Calculated properties

r²SCAN+rVV10 predicts that single Se atom on free-standing 1L h-BN with a 21.8° 5–7 tilt grain boundary and N–N bonds (the two faces of the relaxed defect are inequivalent, one labelled upper) (remark: bonds of the sheet break open; the atom probably desorbs more easily than it passes) has a zero-point correction to the barrier to pass through the sheet from where it lands (from above) of 0.00 eV.